r2SCAN gives O vacancy with 2 added H atoms near the amorphous Al$_2$O$_3$/amorphous InGaZn$_4$O$_7$ interface (2.2 Å into the amorphous InGaZn4O7 from interface 1) (remark: one site in one model; one charge is only metastable; the glass itself may hold the carrier; the same calculation in HSE06 missed its lab check) a transition level above valence band of amorphous InGaZn4O7 (+2/0) of 1.53 eV.

HISS predicts that near-interfacial O_i defect in an a-HfO$_2$/a-InGaZn$_4$O$_7$ stack (7.1 Å into the amorphous InGaZn4O7 from interface 1, bonded to 1 In + 1 O + 1 Zn at charge 0, bonded to 1 Ga + 1 In + 1 Zn at charge -2) (remark: one site in one model; a metastable level in HSE06; the glass itself may hold the carrier; the defect moves or rebonds away from this site; the same calculation in HSE06 missed its lab check) has a transition level above valence band of amorphous InGaZn4O7 (0/-1) of 2.65 eV.